## Zr6IrIn2 (space group P-62m)
r2SCAN results
L* value: 76
a* coordinate in CIELAB color space: 2
CIELAB b*: 0.00
CIELAB chroma C*: 2

## Ca4ZrNb3N8 (space group R-3m)
r2SCAN results
L* value: 57
a* coordinate in CIELAB color space: -11
CIELAB b*: -9
CIELAB chroma C*: 14